* YHfP2 (R-3m), (11-20) slab, 3.8-Å-thick slab: r2SCAN (remark: doubtful) density of states within about 0.2 eV of the Fermi level 0.484 states/eV per atom